{"formula": "Si", "sg": "Fd-3m", "case": "interstitial Ru at the perfect screw dislocation, Burgers vector 1/2⟨110⟩, line along ⟨110⟩, core structure: glide set, reconstructed with a double period, one defect per 15.4 Å of line", "xc": "HSE06 on r²SCAN geometries", "remark": "the same calculation in r2SCAN missed its lab check", "Eb to the dislocation (Eb > 0 attractive), EF − E_VBM = 0.22 eV [eV]": 0.95, "Eb to the dislocation (Eb > 0 attractive), EF − E_VBM = 0.95 eV [eV]": 1.01}
{"formula": "SiC", "sg": "F-43m", "case": "Al_i at the C core of the Lomer edge dislocation, Burgers vector 1/2⟨110⟩, line along ⟨110⟩, glide plane (001), core structure: 5/7 ring, one defect per 12.3 Å of line", "xc": "HSE06 on r²SCAN geometries", "remark": "the same calculation in r2SCAN missed its lab check in Si; the crystal between the cell's cores is strongly sheared", "defect–dislocation interaction energy at defect charge q = +3, with attraction counted as positive [eV]": 2.11}
{"formula": "GaAs", "sg": "F-43m", "case": "As vacancy at the As core of the Lomer edge dislocation, Burgers vector 1/2⟨110⟩, line along ⟨110⟩, glide plane (001), core structure: 5/7 ring, one defect per 16.0 Å of line", "xc": "r²SCAN", "remark": "this method missed its lab check in Si; includes the potential of a charged line, which depends on the cell; the crystal between the cell's cores is strongly sheared", "defect–dislocation interaction energy at defect charge q = +1, with attraction counted as positive [eV]": 1.35, "defect–dislocation interaction energy at defect charge q = -1, with attraction counted as positive [eV]": 1.92}